DFT results

transition-state theory on r2SCAN+rVV10 predicts that bis(N,N'-diisopropylacetamidinato)cobalt adsorbed on a full inhibitor layer of (dimethylamino)trimethylsilane (bound by SiMe3(NMe2) + H* → SiC3H9* + C2H7N; 0.7 per nm²) on methylated amorphous SiO₂ with 2.8 Si-CH₃/nm² and 1.4 OH/nm² (model of SiOCH) (1.45 nm² cell, gas at 10 Pa) (remark: not checked against measurements; one patch of a glass that a learned potential made; the slab may have a lower form; with estimated vibrations) has a common logarithm of the fraction of sites occupied by the intact molecule at equilibrium at 250 °C, disregarding reactions of -9.0.

transition-state theory on ωB97M-V//r2SCAN+rVV10 gives (cyclopentadienyl)tris(dimethylamido)hafnium adsorbed on a full inhibitor layer of 1-hexyne (bound by BuCCH + OH* → C6H9* + H2O; 5.0 per nm²), less one molecule per cell, on amorphous HfO2 with 6.7 OH per nm² (1.19 nm² cell) (remark: not checked against measurements; one patch of a glass that a learned potential made; with estimated vibrations) an Arrhenius activation energy E_a,des for desorption of the intact molecule, T = 250 °C of 0.95 eV, a log10 k_des (k_des in s⁻¹) for desorption of the intact molecule at 150 °C of 7.7, a log10 k_des (k_des in s⁻¹) for desorption of the intact molecule at 250 °C of 9.9 and a log10 k_des (k_des in s⁻¹) for desorption of the intact molecule at 350 °C of 11.4.

transition-state theory on optB88-vdW//r2SCAN+rVV10 predicts that the reaction MoO2Cl2 → MoO2Cl* + Cl* at a full inhibitor layer of hexafluoroacetylacetone (enol) (bound by Hhfac → C5HO2F6* + ½ H2; 2.8 per nm²), less one molecule per cell, on bare TiN(100) surface (1.78 nm² cell, gas at 10 Pa) (remark: not checked against measurements; its electronic state is in doubt; with estimated vibrations) has a common logarithm of the forward reaction rate coefficient (per second, from the adsorbed state) at 400 °C of 8.2.

transition-state theory on optB88-vdW//r2SCAN+rVV10 gives the reaction Hf(MeCp)2Me2 → C14H19Hf* + H* (by C-H scission; Hf(MeCp)2Me2 = dimethylbis(methylcyclopentadienyl)hafnium) on clean Ru(0001) surface (1.57 nm² cell, gas at 10 Pa) (remark: r2SCAN+rVV10 missed its lab check on sticking probabilities; a higher saddle may lie on the way; a lower path may exist; with estimated vibrations) a log10 of the reverse rate constant in s⁻¹ at 250 °C of 7.9 and a log10 of the probability of reaction per gas-surface collision at 250 °C of 0.0.

rev-vdW-DF2//r2SCAN+rVV10 gives H2O adsorbed on a full inhibitor layer of C6H6 (bound by C6H6 → C6H5* + ½ H2; 2.7 per nm²) on clean W(110) surface (1.48 nm² cell) (remark: r2SCAN+rVV10 missed its lab check on layers' densities and losses; includes a rearrangement of the surface) a molecular adsorption energy (negative if bound) of -0.29 eV.

rev-vdW-DF2//r2SCAN+rVV10 predicts that the reaction CoCp(CO)2 → Co(C5H5)(CO)* + CO* (CoCp(CO)2 = dicarbonyl(cyclopentadienyl)cobalt) on clean Cu(111) surface (0.88 nm² cell) (remark: not checked against measurements; a structure isn't fully relaxed) has a ΔE_r for forming the adsorbed products from the non-interacting reactants of -1.06 eV.